DFT results

At the r2SCAN level, a crystalline IrNi gate electrode on a-HfO$_2$, with 2 interfacial O atoms per nm² (remark: a learned potential made the glass; this method failed its lab check) shows an effective work function of 5.101 eV.
According to r2SCAN, Ni3Ir on amorphous SiO2 (remark: a learned potential made the glass) has an effective work function of 4.526 eV, a workfunction of the detached gate metal of 4.604 eV and an unrelaxed work of adhesion of 0.908 J m⁻².
According to r2SCAN, a Tl$_3$Al gate electrode on a-ZrO$_2$ (remark: a learned potential made the glass; this method failed a lab check: effective work function on HfO₂) has an effective work function of 3.722 eV.
According to r2SCAN, a crystalline HfTaC$_2$ gate electrode on a-ZrO$_2$, with 2 interfacial O atoms per nm² (remark: a learned potential made the glass; this method failed its lab check) has an effective work function of 4.588 eV.
At the r2SCAN level, a Pd$_3$Mo gate electrode on a-ZrO$_2$ (remark: a learned potential made the glass; this method failed a lab check: effective work function on HfO₂) shows an effective work function of 4.607 eV.
According to r2SCAN, IrSb on amorphous HfO2 (remark: a learned potential made the glass; this method failed a lab check: effective work function on HfO₂) has an effective work function of 4.775 eV.
At the r2SCAN level, a crystalline HfNbC$_2$ gate electrode on a-Al$_2$O$_3$ (remark: a learned potential made the glass; this method failed its lab check) shows an effective work function of 3.788 eV.
According to r2SCAN, a crystalline Ti$_3$ScN$_4$ gate electrode on a-Al$_2$O$_3$ (remark: a learned potential made the glass; this method failed its lab check) has an effective work function of 3.278 eV.